First-principles data

Co$_{3}$Cr [Pm$\bar{3}$m, #221]
functional: BLYP
calculated band gap: 0.0 eV

TiSe2 [R3m], at 0.5 GPa
functional: r2SCAN
mean density of states in a window of roughly ±0.2 eV centred on E$_{F}$: 0.537 states/eV per atom
mean magnitude of the group velocity on the Fermi surface: 1.446 10⁵ m/s

C2H6Hg [P21/c]
functional: LDA
m$_{e}$*: 0.90 m0

Ni$_{3}$PtCa$_{2}$ [R$\bar{3}$m, #166]
functional: HISS
calculated band gap: 0.0 eV

Sn$_{3}$Pd [Cmce, #64], +2% biaxial strain in the (100) plane
functional: PBEsol
mean density of states in a window of roughly ±0.4 eV centred on E$_{F}$: 0.374 states/eV per atom
mean in-plane stress (negative in compression): 2.990 GPa

LuHBrI [P$\bar{3}$m1, #164]
functional: HSE06+D3(BJ)
mean atomic volume: 22 Å³ per atom

Cr$_{2}$NbB$_{4}$ [Immm, #71]
functional: MACE-MPA-0 (machine-learned potential)
mean atomic volume: 9 Å³ per atom

CdAg [Pm$\bar{3}$m, #221], +0.75% biaxial strain in the (001) plane
functional: PET-OMat-S (machine-learned potential)
E(ε) − E(0): 0.112 meV per atom
mean in-plane stress (negative in compression): 0.130 GPa

CoPd$_{2}$Re [I4/mmm, #139]
functional: PBEsol+DMFT
long-time d-shell moment in the paramagnet (maximum over sites): 0.330 μ_B
largest instantaneous d-electron local moment: 1.525 μ_B
m*/m$_{band}$: 1.310

YP [Pm$\bar{3}$m, #221]
functional: r2SCAN
mean density of states in a window of roughly ±0.2 eV centred on E$_{F}$: 0.334 states/eV per atom

Ni$_{3}$PtFe$_{2}$Mn$_{2}$ [C2/m, #12]
functional: SOGGA
net magnetization: 0.0 μB per atom

CdHgMg$_{2}$Se$_{4}$ [P31m, #157]
functional: HSE06
total-energy difference E − E(ordered P3m1): 0.346 meV per atom